Simulation summary

MACE-MPA-0 (machine-learned potential) predicts that Ga3B3N5As (Cm) (remark: without LO-TO splitting) has a highest phonon wavenumber at q = 0 (without LO–TO splitting) of 1187 cm^-1.

GFN1-xTB (tight binding) predicts that a sheet of WS₂ (strained -0.75% along both in-plane axes) (remark: without LO-TO splitting) has a highest phonon wavenumber at q = 0 (without LO–TO splitting) of 455 cm^-1.

GGA-PBEsol gives CSi₂O₆ (#5) (remark: without LO-TO splitting) a highest phonon wavenumber at q = 0 (without LO–TO splitting) of 1167 cm^-1.

r²SCAN gives a sheet of MoS₂ (uniaxial ε = +1% along the shortest lattice translation) (remark: without LO-TO splitting) a highest phonon wavenumber at q = 0 (without LO–TO splitting) of 466 cm^-1.

GGA-PBEsol predicts that Y₂BiO₂ (#139) (+1.5% equibiaxial strain in (001)) (remark: without LO-TO splitting) has a highest phonon wavenumber at q = 0 (without LO–TO splitting) of 515 cm^-1.